DFT results

Compound; Space group; Case; Method; Electronic DOS in a window of about ±0.2 eV centered on the Fermi energy [states/eV per atom]
AuBi2F12; P-1; sheet, 1 layer; HISS+SOC; 0.201